First-principles data

formula	space group	system	theory	result
IrPtO₄	P-3m1, trigonal	+1.6% biaxial strain in the (0001) plane	PBE+D3(BJ)	volume 12.1 Å³ per atom
SnSiC₂	P6₃mc, hexagonal	-0.8% biaxial strain in the (0001) plane	PBE	strain normal to the (0001) plane 0.222 %